Calculations on a (010)-oriented surface of triclinic CuMgP<sub>2</sub>O<sub>7</sub> [P-1] with r2SCAN+U+rVV10 (remark: perhaps lowered by a distortion) yield a surface energy γ of 0.74 J/m2.
Calculations on a (112)-oriented surface of tetragonal Hf<sub>2</sub>Si [I4/mcm] with DFT-PBEsol yield a surface energy γ of 2.44 J/m2.
With DFT (r2SCAN), we obtain for a (010)-oriented surface of orthorhombic Nb<sub>4</sub>B<sub>3</sub>C<sub>2</sub> [Cmcm] a surface energy γ of 1.57 J/m2.
Calculations on a (100)-oriented surface of monoclinic AgCdInPo<sub>3</sub> [Cm] with DFT (r2SCAN) yield a surface energy γ of 0.26 J/m2.
With r2SCAN+rVV10, we obtain for a (110)-oriented surface of AlAs a surface energy γ of 0.99 J/m2.
Calculations on a (10-11)-oriented surface of trigonal CaZn<sub>2</sub>F<sub>6</sub> [P-31m] with DFT (r2SCAN) yield a surface energy γ of 0.56 J/m2.
With r2SCAN+rVV10, we obtain for a (201)-oriented surface of orthorhombic BaY<sub>2</sub>Te<sub>4</sub> [Pnma] (remark: may be polar) a surface energy γ of 0.71 J/m2.
Calculations on the (010) surface of Sc6IrAg5 [Cmmm] with DFT (r2SCAN) yield a surface energy γ of 1.20 J/m2.